Computed values

Calculations on gaseous CH2=C=CH2 (name: allene) with G0W0@ωB97X-D3(BJ)//ωB97X-D3(BJ) (remark: not checked against measurements) yield an IE of occupied level 5, numbered from the top with degenerate levels merged of 22.9 eV and an IE of occupied level 6, numbered from the top with degenerate levels merged of 25.3 eV.